Computed values

According to HSE06 on r²SCAN geometries, an In atom (bonded to 5 O at 2.12 to 2.19 Å) in amorphous InGaZnO4 (cooled at 270 K/ps) (defect-free, quenched sample 1) (remark: such values missed their lab check, which had only other elements; a learned potential made the glass; the sign means little, as η is near 1) has a quadrupole coupling C_Q of ¹¹⁵In of -182 MHz.